At the DFT (LDA) level, a Ru_{Ge} center in CaIrO3-type magnesium metagermanate (1 in 6) shows a theoretical gap between the highest occupied and lowest unoccupied levels of 0.125 eV. At the Hartree-Fock level, a Pb_{In} center in indium orthophosphate (#141) (1 in 8) shows a theoretical gap between the highest occupied and lowest unoccupied levels of 8.348 eV. At the DFT (LDA) level, a neutral Sn-on-Hf antisite (site 1 of 2) in Hf2Sn2S3Se5 (P3m1) (36-atom cell) shows a theoretical gap between the highest occupied and lowest unoccupied levels of 0.000 eV. At the DFT (r2SCAN) level, As₄Hf₂Pd₄Ti (#1) shows a theoretical gap between the highest occupied and lowest unoccupied levels of 0.000 eV. At the hybrid DFT (HSE06) level, a Te_{As} center (next to 1 Al and 3 Ga) in Al₃As₈Ga₅ (#115) (1 in 32) shows a theoretical gap between the highest occupied and lowest unoccupied levels of 0.000 eV. At the hybrid DFT (HSE06) level, an In_{Mo} center (site 1 of 2) in BaMo₆Te₆ (#174) (1 in 12) (remark: doubtful: a missing or small moment may come from starting with too little spin, or none) shows a theoretical gap between the highest occupied and lowest unoccupied levels of 0.000 eV. At the hybrid DFT (HSE06) level, a Cd_{Ag} center in AgCsS₃Te (#14) (1 in 4) shows a theoretical gap between the highest occupied and lowest unoccupied levels of 0.000 eV and a largest local spin magnetic moment μ_spin of 0.074 μ_B. According to DFT (r2SCAN), Cl substituting for O in Rb2BaO2 (C2/m) (1 in 14) has a theoretical gap between the highest occupied and lowest unoccupied levels of 0.000 eV. According to vdW-DF3-opt2, a neutral Cu-on-Ga antisite in CuGa4AlTe8 (P-42m) (28-atom cell) has a theoretical gap between the highest occupied and lowest unoccupied levels of 0.000 eV. At the HSEsol level, Pb substituting for Cr in MgCr3VS8 (R3m) (1 in 6) shows a theoretical gap between the highest occupied and lowest unoccupied levels of 0.172 eV, a total spin moment per cell of 16 μ_B and a largest local spin magnetic moment μ_spin of 3.053 μ_B. According to DFT (r2SCAN), a Sb_{Te} center (site 2 of 5) in Hg₇Se₂Te₅ (#1) (1 in 10) has a theoretical gap between the highest occupied and lowest unoccupied levels of 0.000 eV. According to rVV10, a Siᵢ⁰ center in silicon ditelluride (#15) (36-atom cell) has a theoretical gap between the highest occupied and lowest unoccupied levels of 0.000 eV. According to AM05, Mg3Nb6O11 (P-3m1) has a theoretical gap between the highest occupied and lowest unoccupied levels of 0.168 eV. According to vdW-DF-cx, In substituting for Ge (site 4 of 7) in SnGe7SeTe7 (P1) (1 in 14) has a theoretical gap between the highest occupied and lowest unoccupied levels of 0.000 eV. According to HISS, a vanadium dopant on a niobium site in CuInNbRh (#216) (1 in 8) has a theoretical gap between the highest occupied and lowest unoccupied levels of 0.197 eV. At the hybrid DFT (HSE06) level, a V_{Sb}⁰ center (site 4 of 4) in Ga₃InSb₄ (#156) (32-atom cell) shows a theoretical gap between the highest occupied and lowest unoccupied levels of 0.000 eV.